{"compound": "NbFe₂Ni₈Ga₅ intermetallic", "space_group": "#123", "system": "(1 1 0) face", "method": "r²SCAN", "remark": "on the NbNi4Ga3 side of (110), with the saddle 0.47 eV below the gas", "ΔE‡_diss from NH₃(g) (r²SCAN) [eV]": 0.00}